Calculated properties

orthorhombic Si2GeO6 (Ima2, orthorhombic) was studied in DFT-HSE06 (remark: doubtful: it includes the strain energy of another functional's geometry), where its mixing energy relative to SiO2 and GeO2 in the Ibam structure equals 1.871 meV atom⁻¹.